Calculated properties

At the harmonic transition-state theory on optB88-vdW//rev-vdW-DF2 level, the dissociation of MoOCl₂* into MoCl₂* and O* on Si-terminated hexagonal MoSi₂(101̄1) (remark: the same calculation in rev-vdW-DF2 missed its lab check on barriers) shows a log10 of the forward rate constant in s⁻¹ (200 °C) of 0.0, a log10 of the forward rate constant in s⁻¹ (300 °C) of 2.3 and a log10 of the forward rate constant in s⁻¹ (400 °C) of 3.9. At the harmonic transition-state theory on optB88-vdW//rev-vdW-DF2 level, the reaction Zn(C2H5)(hfac)* → Zn(hfac)* + C2H5* on Ir(111) (hfac: hexafluoroacetylacetonate) (remark: the same calculation in rev-vdW-DF2 missed its lab check on barriers) shows a log10 of the forward rate constant in s⁻¹ (200 °C) of 11.3, a log10 of the forward rate constant in s⁻¹ (300 °C) of 11.5, a log10 of the forward rate constant in s⁻¹ (400 °C) of 11.6, a log10 of the backward rate constant in s⁻¹ (300 °C, per site at unit coverages) of 8.3 and a log10 of the reaction probability per collision from the gas (300 °C) of 0.0.